Calculated properties

When NaNbN2 [R-3m] is calculated with DFT-HSE06, the V/N is 12 Å^3/atom.
When Os4ZnSi3 [P4/mmm] is calculated with DFT-r2SCAN, the V/N is 13 Å^3/atom.
We ran DFT-r2SCAN on Co5NbTe4 [Cm] and found that its V/N is 19 Å^3/atom.
We ran DFT-HSE06 on BeScB3O7 [C2221] and found that its V/N is 8 Å^3/atom.
We ran DFT-r2SCAN on KHfO(AsO4) [Pna21] and found that its V/N is 16 Å^3/atom.
When CsSiF5 [P212121] is calculated with r2SCAN+rVV10, the V/N is 16 Å^3/atom.
When Cs2Sc12Ge3S12 [C2/m] is calculated with DFT-r2SCAN, the V/N is 22 Å^3/atom.
When ZnP3Cl2 [P2] is calculated with DFT-r2SCAN, the V/N is 26 Å^3/atom.
When HfBi2 [Pnnm] is calculated with r2SCAN+rVV10, the V/N is 26 Å^3/atom.
When KSr7V4O16TeI [Cm] is calculated with DFT-r2SCAN, the V/N is 19 Å^3/atom.
When AcCu8In7O16 [P2/m] is calculated with DFT-HSE06, the V/N is 14 Å^3/atom.
When Ti11Ta9Ge6C16As2 [R-3m] is calculated with DFT-r2SCAN, the V/N is 13 Å^3/atom.